{"compound": "C12H8AgN5O3", "space_group": "No. 5", "system": "at 2 GPa", "method": "DFT-LDA", "CBM effective mass [m₀]": 2.08}
{"compound": "Zr3MoRu2Si3", "space_group": "No. 38", "system": "uniaxially strained by -0.5% along [001]", "method": "r²SCAN", "a [angstrom]": 3.508, "unit cell dimension b [angstrom]": 11.89, "lattice constant c [angstrom]": 6.932, "volumetric mass density [g/cm³]": 7.535, "avg. NN distance rNN [angstrom]": 2.581, "minimum first-shell distance around Si [angstrom]": 2.439}